DFT results

When ordered Zr0.5Ti0.5SnS4 (C2/m, No. 12) is calculated with PET-OMAD-S (machine-learned potential), the modulus of rigidity (Hill average) is 24.94 GPa, the VRH Young's modulus is 61.60 GPa, the ν_VRH is 0.235, the longitudinal wave velocity of the polycrystalline aggregate is 4.250 km/s, the transverse wave speed cT in a polycrystalline solid is 2.502 km/s and the elastic-constant Debye temperature TD is 294.7 K.
We ran MACE-MPA-0 (machine-learned potential) on FeB-type TiSi (Pnma) (-1.5% uniaxial strain along [010]) and found that its strain-induced change in total energy is 1.877 meV per atom and its uniaxial stress (tension positive) is -2.654 GPa.
When Zr3HfO8 (P4/mmm) is calculated with PBE+rVV10L, the effective mass of electrons is 0.84 mₑ.
We ran PBEsol+D3(BJ) on Na2LiF3 (P-3m1) (-1% biaxial strain in the (0001) plane) (remark: without LO-TO splitting) and found that its top zone-centre optical mode is 531 cm^-1.
We ran WC on BaPbN2C2S2Cl2 (Pm, No. 6) (-0.8% uniaxial strain along [010]) and found that its volume is 21.3 Å3/atom.
We ran r²SCAN on RuCuAl12 (Amm2, No. 38) and found that its electronic DOS in a window of about ±0.4 eV centered on the Fermi energy is 0.384 states/eV per atom.
When GaSn11 (Cm, No. 8) is calculated with GGA-PBEsol, the volume is 26.1 Å3/atom.
We ran WC on ThCr2Si2-type YIr2Si2 (at 9 GPa) and found that its electronic DOS in a window of about ±0.2 eV centered on the Fermi energy is 0.332 states/eV per atom.
When CdZn2O3 (P63mc) is calculated with MACE-MPA-0 (machine-learned potential), the modulus of rigidity (Hill average) is 29.64 GPa, the VRH Young's modulus is 81.64 GPa, the C11 is 148.7 GPa, the C12 is 86.99 GPa, the C13 is 85.59 GPa and the C33 is 187.9 GPa.
We ran GGA-PBEsol on La2FeCoO6 (P-1, No. 2) (+4.5% uniaxial strain along [100]) and found that its magnetic moment is 0.50 μ_B/atom.
When ordered W0.25Mo0.75S2 (P-6m2, No. 187) (-1.6% biaxial strain in the (0001) plane) is calculated with rVV10, the volume is 18.1 Å3/atom.
We ran r²SCAN on PbSnO2 (R3m, No. 160) (-1.5% biaxial strain in the (0001) plane) and found that its strain-induced change in total energy is 3.556 meV per atom and its mean in-plane stress σ∥ (positive = tensile) is -2.041 GPa.
When inverse Heusler Mn2CoGe is calculated with CHGNet 0.3.0 (machine-learned potential), the volume is 11.8 Å3/atom.
When YLuSc2O6 (I-42m) is calculated with GGA-PBE, the calculated band gap is 3.06 eV.
When BaCu2Se2 (I4/mmm, No. 139) is calculated with GGA-PBE, the enthalpy of formation is -0.86 eV atom⁻¹.
We ran GGA-PBE on CuZn4O5 (R3m, No. 160) and found that its electronic DOS in a window of about ±0.2 eV centered on the Fermi energy is 0.330 states/eV per atom, its spin polarization P close to the Fermi level is -38.48 % and its max. atomic spin moment ms is 0.299 μB.